DFT results

PtY₂Si₆ (1 1 3) in Cmce, No. 64; DFT (r2SCAN); surface energy per unit area 1.5 J m⁻²
CoFeTaHfAs₂ (1 0 0) in Pmn2₁, No. 31, non-spin-polarized; DFT (r2SCAN); surface energy per unit area 2.2 J m⁻²
Ga₂Os₅Ta₂ (0 0 1) in Cmcm, No. 63; DFT (r2SCAN); surface energy per unit area 2.5 J m⁻²
CaBe2(NH3)2F6 in P-3, (01-12) surface; r2SCAN+rVV10; surface energy per unit area 0.5 J m⁻²
AlSr₃N₃ (1 1 1̄) in C2/m, No. 12; r2SCAN+rVV10; surface energy per unit area 1.1 J m⁻²
Mg₁₃Cu₂O₁₆ (0 0 1) in C2/m, No. 12; r2SCAN+U+rVV10; surface energy per unit area 0.4 J m⁻²
PbBaSe₂ (1 1 0) in C2/c, No. 15; DFT (r2SCAN); surface energy per unit area 0.3 J m⁻²
AlLaCaSiO₆ (2 1 1) in F4̄3m, No. 216; DFT (r2SCAN) (remark: may be polar); surface energy per unit area 2.5 J m⁻²
H₂BPO₅ (0 1 2) in P1, No. 1; r2SCAN+rVV10; surface energy per unit area 0.6 J m⁻²
PdZn₆O₈ (1 1 0) in Fm3̄m, No. 225; DFT (r2SCAN); surface energy per unit area 1.3 J m⁻²
AcAl2 in P6/mmm, (10-12) surface; DFT (r2SCAN); surface energy per unit area 1.1 J m⁻²
Pd₂Y₂O₇ (1 1 1) in Fd3̄m, No. 227; r2SCAN+rVV10 (remark: may be polar); surface energy per unit area 1.8 J m⁻²
hexagonal Laves phase Co₃Mn₂Ge (112̄3) in P6₃/mmc, No. 194; DFT (r2SCAN); surface energy per unit area 2.0 J m⁻²
AlAuO₂ (011̄5) in R3̄m, No. 166; DFT (r2SCAN); surface energy per unit area 1.3 J m⁻²
BeRe3N6 in Cmc21, (025) surface; DFT (r2SCAN); surface energy per unit area 1.5 J m⁻²
NbBa₂TlO₆ (011̄5) in R3̄, No. 148; DFT (r2SCAN); surface energy per unit area 1.0 J m⁻²